Simulation summary

At the r2SCAN+U level, tetragonal BaAc$_{2}$Mn$_{2}$O$_{7}$ (I4/mmm) shows an absorption of a small sphere in water (400 to 700 nm) of 10 μm²/μm³ and an absorption of a small sphere in water (700 to 1350 nm) of 15 μm²/μm³.